First-principles data

crystal & case & functional & remark & shortest bond length O-Mo [Å] & longest bond length O-Mo [Å] & bond length O-Si (to the adsorbate) [Å] \\
\hline
p(2×1)-O/Mo(110) (0.5 ML, threefold hollow) & surface O atom (bonded to 3 Mo, and to Si of the adsorbate; 0.3 Å above the adsorbate-free surface's top heavy atom; one of 2 alike) beside reacted Si2Cl6 (split into Cl4Si2 (on O) and 2 × Cl (on Mo)), adsorbate coverage of 0.89 per nm² & r²SCAN+rVV10 & other products may be lower & 2.18 & 2.34 & 1.65 \\